DFT results

At the WC level, a neutral phosphorus-site vacancy (V_{P}) (site 1 of 4) in monoclinic PbP2O6 [No. 14] (72 atoms/cell) shows a total spin magnetic moment of the cell of 1 Bohr magnetons and a largest atomic spin magnetic moment of 0.306 Bohr magnetons.
At the r2SCAN level, monoclinic Li3Lu3Se5S [No. 8] shows a ΔHf of -1.9 eV per atom.
According to PBEsol, tetragonal LaPrLi2In10 [No. 139] has a ΔHf of -0.3 eV per atom.
According to r2SCAN+D3(BJ), a neutral selenium-on-gallium antisite (Se_{Ga}) (site 3 of 3) in monoclinic In5Ga3TeSe7 [No. 6] (32 atoms/cell) has a calculated widest DOS gap near the Fermi level EF of 0.599 eV and a calculated highest occupied to lowest unoccupied eigenvalue gap of 0.363 eV.
At the HSE03 level, tetragonal Mo5Ir4Rh [No. 123] shows an electronic density of states near the Fermi level (within about 0.4 eV) of 0.437 states/eV per atom.
At the r2SCAN level, a substitutional hafnium impurity at the vanadium site (Hf_{V}) in tetragonal scheelite bismuth vanadate [No. 88] (1/4 substitution) shows a substitution energy E_sub of -0.6 eV.
At the HISS level, a neutral In-on-Ti antisite in TiIn3 [I4/mmm] (36-atom cell) shows an electronic density of states near the Fermi level (within about 0.4 eV) of 0.336 states/eV per atom.
According to LDA, tetragonal V4MoIr5(110) surface [No. 123] (7.7 Å slab) has a calculated band-gap energy of 0.0 eV.
According to r2SCAN, a neutral antimony-on-arsenic antisite (Sb_{As}) (site 2 of 3) in rhombohedral In8PAs3Sb4 [No. 160] (48 atoms/cell) has an average outward displacement of the defect's nearest neighbors of 0.131 Å and a largest displacement of a host atom of 0.137 Å.
According to r2SCAN, tetragonal YHfIr2 [No. 123] has a volume per atom of 19 Å³/atom.
At the HSE06 level, orthorhombic Nb4Mo3Rh [No. 47] shows an electronic density of states near the Fermi level (within about 0.4 eV) of 0.474 states/eV per atom.
At the r2SCAN+SOC level, a substitutional antimony impurity at the silicon site (Sb_{Si}) in monoclinic Zr3Pd4Ge2Si2 [No. 12] (1/6 substitution) shows an electronic density of states near the Fermi level (within about 0.4 eV) of 0.350 states/eV per atom.